DFT results

TiN (100), bare, WOCl4 adsorbed on a full inhibitor layer of butanethiol (bound by BuSH → C4H9S* + ½ H2; 5.6 per nm²), lateral cell area: 1.78 nm²
functional: transition-state theory on rev-vdW-DF2//r2SCAN+rVV10
remark: not checked against measurements; the adsorbed precursor is ionized, so this holds only at about one per cell; the reference layer relaxed to a lower form; with estimated vibrations
Arrhenius activation energy of molecular desorption (400 °C): 0.50 eV
log10 of the rate constant of molecular desorption in s⁻¹ (250 °C): 11.8
log10 of the rate constant of molecular desorption in s⁻¹ (400 °C): 13.0

hydroxylated rutile SnO<sub>2</sub>(110) surface, terminal OH density 4.7 nm⁻² and bridging OH density 4.7 nm⁻², HfCl4 adsorbed on a full inhibitor layer of (dimethylamino)trimethylsilane (bound by SiMe3(NMe2) + H* → SiC3H9* + C2H7N; 2.3 per nm²), less one molecule per cell,, lateral cell area: 1.29 nm²
functional: transition-state theory on HSE06-D3(BJ)//r2SCAN+rVV10
remark: not checked against measurements; sensitive to the slab's thickness; with estimated vibrations
Arrhenius activation energy of molecular desorption (250 °C): 2.10 eV
log10 of the rate constant of molecular desorption in s⁻¹ (150 °C): -7.1
log10 of the rate constant of molecular desorption in s⁻¹ (250 °C): -2.3
log10 of the rate constant of molecular desorption in s⁻¹ (350 °C): 1.0

amorphous HfO<sub>2</sub> surface bearing 6.7 OH groups per nm², tris(cyclopentadienyl)lanthanum adsorbed on a full inhibitor layer of aniline (bound by aniline + OH* → C6H6N* + H2O; 4.2 per nm²), less one molecule per cell,, lateral cell area: 1.19 nm²
functional: transition-state theory on optB88-vdW//r2SCAN+rVV10
remark: not checked against measurements; one patch of a glass that a learned potential made; with estimated vibrations
Arrhenius activation energy of molecular desorption (250 °C): 1.29 eV
log10 of the rate constant of molecular desorption in s⁻¹ (150 °C): 4.3
log10 of the rate constant of molecular desorption in s⁻¹ (250 °C): 7.3
log10 of the rate constant of molecular desorption in s⁻¹ (350 °C): 9.3

bare ruthenium(0001), TiBr4 adsorbed on a full inhibitor layer of (dimethylamino)trimethylsilane (bound by SiMe3(NMe2) → SiC5H14N* + ½ H2; 1.9 per nm²), lateral cell area: 1.57 nm²
functional: transition-state theory on rev-vdW-DF2//r2SCAN+rVV10
remark: not checked against measurements; it binds more strongly between the inhibitors; the adsorbed precursor is ionized, so this holds only at about one per cell; with estimated vibrations
Arrhenius activation energy of molecular desorption (400 °C): 0.49 eV
log10 of the rate constant of molecular desorption in s⁻¹ (250 °C): 12.0
log10 of the rate constant of molecular desorption in s⁻¹ (400 °C): 13.1

wurtzite CoO(0001) with 5.7 bridging OH per nm² (a model of native cobalt oxide), bis(ethylcyclopentadienyl)ruthenium adsorbed on a full inhibitor layer of (dimethylamino)trimethylsilane (bound by SiMe3(NMe2) + H* → SiC3H9* + C2H7N; 2.8 per nm²), less one molecule per cell,, lateral cell area: 1.40 nm²
functional: transition-state theory on r2SCAN+rVV10
remark: not checked against measurements; with estimated vibrations
Arrhenius activation energy of molecular desorption (250 °C): 0.91 eV
log10 of the prefactor of molecular desorption in s⁻¹ (250 °C): 18.2
log10 of the rate constant of molecular desorption in s⁻¹ (150 °C): 7.4
log10 of the rate constant of molecular desorption in s⁻¹ (250 °C): 9.5
log10 of the rate constant of molecular desorption in s⁻¹ (350 °C): 10.9

bare copper(111), RuO4 adsorbed on a full inhibitor layer of butyltrihydroxysilane (bound by Si(nBu)(OH)3 → SiC4H11O3* + ½ H2; 5.4 per nm²), lateral cell area: 1.48 nm²
functional: transition-state theory on rev-vdW-DF2//r2SCAN+rVV10
remark: not checked against measurements; the reference layer relaxed to a lower form; with estimated vibrations
Arrhenius activation energy of molecular desorption (250 °C): 0.26 eV
log10 of the rate constant of molecular desorption in s⁻¹ (150 °C): 12.3
log10 of the rate constant of molecular desorption in s⁻¹ (250 °C): 12.9

bare Ir(111), MoCl5 adsorbed on a full inhibitor layer of (dimethylamino)trimethylsilane (bound by SiMe3(NMe2) → SiC5H14N* + ½ H2; 1.9 per nm²), 1.59 nm² cell
functional: transition-state theory on rev-vdW-DF2//r2SCAN+rVV10
remark: not checked against measurements; it binds more strongly between the inhibitors; the adsorbed precursor is ionized, so this holds only at about one per cell; with estimated vibrations
Arrhenius activation energy of molecular desorption (400 °C): 1.19 eV
log10 of the rate constant of molecular desorption in s⁻¹ (250 °C): 5.3
log10 of the rate constant of molecular desorption in s⁻¹ (400 °C): 7.9
log10 of the rate constant of molecular desorption in s⁻¹ (550 °C): 9.5

amorphous SiO<sub>2</sub> surface bearing 4.1 OH groups per nm², tricarbonyl(trimethylenemethane)ruthenium adsorbed on a full inhibitor layer of octylphosphonic acid (bound by OctPO3H2 + OH* → PC8H18O3* + H2O; 4.1 per nm²), lateral cell area: 1.45 nm²
functional: transition-state theory on ωB97M-V//r2SCAN+rVV10
remark: not checked against measurements; one patch of a glass that a learned potential made; the slab has a lower form; with estimated vibrations
Arrhenius activation energy of molecular desorption (250 °C): 0.55 eV
log10 of the rate constant of molecular desorption in s⁻¹ (150 °C): 11.0
log10 of the rate constant of molecular desorption in s⁻¹ (250 °C): 12.3
log10 of the rate constant of molecular desorption in s⁻¹ (350 °C): 13.1

a-Al<sub>2</sub>O<sub>3</sub> (F coverage: 7.2 nm⁻²), bis(ethylcyclopentadienyl)ruthenium adsorbed on a full inhibitor layer of aniline (bound by aniline → aniline*; 0.9 per nm²), lateral cell area: 1.11 nm²
functional: transition-state theory on optB88-vdW//r2SCAN+rVV10
remark: not checked against measurements; one patch of a glass that a learned potential made; the slab has a lower form; with estimated vibrations
Arrhenius activation energy of molecular desorption (250 °C): 1.01 eV
log10 of the rate constant of molecular desorption in s⁻¹ (150 °C): 6.2
log10 of the rate constant of molecular desorption in s⁻¹ (250 °C): 8.5
log10 of the rate constant of molecular desorption in s⁻¹ (350 °C): 10.1

pristine C54-TiSi<sub>2</sub>(001), MoCl5 adsorbed on a full inhibitor layer of ethanol (bound by EtOH → C2H5O* + H*; 5.1 per nm²), lateral cell area: 1.57 nm²
functional: transition-state theory on optB88-vdW//r2SCAN+rVV10
remark: not checked against measurements; the adsorbed precursor is ionized, so this holds only at about one per cell; the slab has a lower form; with estimated vibrations
Arrhenius activation energy of molecular desorption (400 °C): 1.30 eV
log10 of the rate constant of molecular desorption in s⁻¹ (250 °C): 4.3
log10 of the rate constant of molecular desorption in s⁻¹ (400 °C): 7.1
log10 of the rate constant of molecular desorption in s⁻¹ (550 °C): 8.9

bare RuO2(110), HfCl4 adsorbed on a full inhibitor layer of aniline (bound by aniline → C6H6N* + H*; 1.7 per nm²), less one molecule per cell,, 1.18 nm² cell
functional: transition-state theory on optB88-vdW//r2SCAN+rVV10
remark: not checked against measurements; its electronic state is in doubt; r2SCAN+rVV10's magnetism here may be an artefact; with estimated vibrations
Arrhenius activation energy of molecular desorption (250 °C): 3.34 eV
log10 of the rate constant of molecular desorption in s⁻¹ (150 °C): -21.5
log10 of the rate constant of molecular desorption in s⁻¹ (250 °C): -13.9
log10 of the rate constant of molecular desorption in s⁻¹ (350 °C): -8.7

bare tungsten(110), MoCl5 adsorbed on a full inhibitor layer of benzenethiol (bound by PhSH → C6H5S* + ½ H2; 2.0 per nm²), less one molecule per cell,, lateral cell area: 1.48 nm²
functional: transition-state theory on r2SCAN+rVV10
remark: not checked against measurements; with estimated vibrations
Arrhenius activation energy of molecular desorption (400 °C): 6.90 eV
log10 of the prefactor of molecular desorption in s⁻¹ (400 °C): 18.7
log10 of the rate constant of molecular desorption in s⁻¹ (250 °C): -47.8
log10 of the rate constant of molecular desorption in s⁻¹ (400 °C): -33.0
log10 of the rate constant of molecular desorption in s⁻¹ (550 °C): -23.6

4H-SiC(0001), with one OH on each top Si atom, bis(cyclopentadienyl)ruthenium adsorbed, 0.98 nm² cell
functional: transition-state theory on HSE06-D3(BJ)//r2SCAN+rVV10
remark: not checked against measurements; on the hexagonally stacked one of this polytype's two terraces
Arrhenius activation energy of molecular desorption (250 °C): 0.48 eV
log10 of the rate constant of molecular desorption in s⁻¹ (150 °C): 10.5
log10 of the rate constant of molecular desorption in s⁻¹ (250 °C): 11.6
log10 of the rate constant of molecular desorption in s⁻¹ (350 °C): 12.4
log10 of the rate constant of molecular desorption in s⁻¹ (450 °C): 12.9

amorphous Ta2O5 with 4.7 OH per nm², H2O adsorbed on a full inhibitor layer of ethanol (bound by EtOH + OH* → C2H5O* + H2O; 4.7 per nm²), 1.27 nm² cell
functional: transition-state theory on HSE06-D3(BJ)//r2SCAN+rVV10
remark: r2SCAN+rVV10 missed its lab check on layers' densities and losses; one patch of a glass that a learned potential made; the slab has a lower form
Arrhenius activation energy of molecular desorption (250 °C): 0.43 eV
log10 of the rate constant of molecular desorption in s⁻¹ (150 °C): 11.2
log10 of the rate constant of molecular desorption in s⁻¹ (250 °C): 12.2
log10 of the rate constant of molecular desorption in s⁻¹ (350 °C): 12.9

bare molybdenum(110), MoO2Cl2 adsorbed on a full inhibitor layer of pyridine (bound by pyridine → C5H4N* + ½ H2; 4.6 per nm²), lateral cell area: 1.54 nm²
functional: transition-state theory on optB88-vdW//r2SCAN+rVV10
remark: not checked against measurements; it binds more strongly between the inhibitors; the adsorbed precursor is ionized, so this holds only at about one per cell; with estimated vibrations
Arrhenius activation energy of molecular desorption (400 °C): 1.12 eV
log10 of the rate constant of molecular desorption in s⁻¹ (250 °C): 5.6
log10 of the rate constant of molecular desorption in s⁻¹ (400 °C): 8.1
log10 of the rate constant of molecular desorption in s⁻¹ (550 °C): 9.6

distorted bare cubic TaN(100) surface, HfCl4 adsorbed on a full inhibitor layer of 3-hexyne (bound by hexyne → C6H9* + ½ H2; 3.2 per nm²), lateral cell area: 1.54 nm²
functional: transition-state theory on r2SCAN+rVV10
remark: not checked against measurements; the ideal slab's distortion is peculiar to this cell; with estimated vibrations
Arrhenius activation energy of molecular desorption (250 °C): 0.39 eV
log10 of the prefactor of molecular desorption in s⁻¹ (250 °C): 16.5
log10 of the rate constant of molecular desorption in s⁻¹ (150 °C): 11.8
log10 of the rate constant of molecular desorption in s⁻¹ (250 °C): 12.7